Calculated properties

Sr2Ni3CuAs4 (P-4m2)
functional: r²SCAN
width of the photon-energy range with hyperbolic dispersion: 0.00 eV
average interband ε₂ between 800 and 2500 nm: 31

Cr3RhIr4 (I4/mmm, #139)
functional: r²SCAN
magnitude of the Cr spin magnetic moment with spin-orbit coupling: 2.58 μ_B
magnitude of the Rh spin magnetic moment with spin-orbit coupling: 0.42 μ_B
magnitude of the Ir spin magnetic moment with spin-orbit coupling: 0.18 μ_B

LiLa2FeO6 (R-3)
functional: r2SCAN+U shifted to the HSE06 gap
refractive index for 589 nm light polarised normal to the c axis: 2.70
nc(589 nm): 2.68

Ag2BiScSe4 (P2/m, #10)
functional: HSE
theoretical energy gap: 0.9 eV